PBE predicts that ordered ZnTe0.25Se0.75 (No. 215) (at 2 GPa) (remark: doubtful) has an average high-frequency dielectric constant of 7.912 and a long-wavelength index of refraction (isotropic average) of 2.813.